First-principles data

| Crystal | Symmetry | System | Method | Mean outward shift of the defect site's first shell of neighbours [Å] | Largest shift of a host atom [Å] |
|---|---|---|---|---|---|
| AgIn₂Te₃I | P1 | Te(I)⁰ center, supercell size: 28 atoms | PBEsol | -0.298 | 0.331 |
| In₄Ga₂PAs₅ | Pm | In(Ga)⁰ center (site 1 of 2), supercell size: 24 atoms | r2SCAN | 0.122 | 0.140 |